compound	space group	system	functional	remark	ΔE_f [eV per atom]
GeSeS	Ima2, orthorhombic	-	PBE+D3(BJ)	-	-0.28
scheelite-type lutetium orthovanadate	-	-	PBEsol	-	-2.97
VTeSe	P3m1, trigonal	-	LDA	doubtful: it includes the strain energy of another functional's geometry	-0.50
6H-CdI2	P-3m1	sheet, 1 layer	r2SCAN+rVV10	doubtful: it includes the strain energy of another functional's geometry	-0.90
pyrochlore La2Hf2O7	Fd-3m	-	r²SCAN	-	-3.95
ordered CdS0.5Se0.5	P3m1, trigonal	-	PET-MAD-S 1.6 (machine-learned potential)	-	-0.79
NbTaAs2O10	P4mm, tetragonal	-	r²SCAN	doubtful: it includes the strain energy of another functional's geometry	-2.13
Sr2Ni2SiGe	Pmm2	-	PET-OMat-S (machine-learned potential)	-	-0.44
TiGeSi	Fdd2, orthorhombic	-	PET-OMAD-S (machine-learned potential)	-	-0.58
Au-Ni-Sn compound Au2Ni3Sn2	C2/m, monoclinic	-	MACE-MPA-0 (machine-learned potential)	-	-0.02
Li4Ag2PbBi	R3m	-	PBE+D3	doubtful: it includes the strain energy of another functional's geometry	-0.32
BiSi2NbO8	I-4m2	-	PBE	doubtful: it includes the strain energy of another functional's geometry	-2.21
SnSi2Ge3	I-4m2, tetragonal	-	PBEsol	doubtful: it includes the strain energy of another functional's geometry	0.07
TiNbSi4	Amm2	-	PET-MAD-S 1.6 (machine-learned potential)	-	-0.51
gallium lutetium indium oxide GaLu2InO6	R3, rhombohedral	-	PBE+D3	-	-2.61
ruthenium silicide Ru5Si3	Pbam, orthorhombic	-	BLYP	doubtful: it includes the strain energy of another functional's geometry	-0.12